Simulation summary

Q: What does r2SCAN+rVV10 give for Ba<sub>6</sub>GaBr<sub>5</sub> [C2/m, no. 12]?
A: The energy width ΔE of the hyperbolic window is 0.00 eV and the interband ε<sub>2</sub> averaged over 800–2500 nm is 9.7.

Q: What does r2SCAN+rVV10 give for CaY<sub>5</sub>Te<sub>6</sub> [C2/m, no. 12]?
A: The energy width ΔE of the hyperbolic window is 0.00 eV and the interband ε<sub>2</sub> averaged over 800–2500 nm is 6.6.

Task: estimate the r2SCAN result for MgPt<sub>2</sub>Al<sub>2</sub> [Pmmn, no. 59].
Answer: energy width ΔE of the hyperbolic window 0.00 eV and interband ε<sub>2</sub> averaged over 800–2500 nm 40

Q: What does r2SCAN give for TiNb<sub>5</sub>Mo<sub>6</sub> [Immm, no. 71]?
A: The energy width ΔE of the hyperbolic window is 0.00 eV and the interband ε<sub>2</sub> averaged over 800–2500 nm is 38.